[GGA-PBEsol] cubic Cu [Fm-3m], random substitution of copper by magnesium, 5.8 defects per 100 lattice sites: shortest distance from Mg to the nearest Mg = 2.73 Å, shortest distance from Mg to the nearest Cu = 2.49 Å, shortest distance from Cu to the nearest Cu = 2.43 Å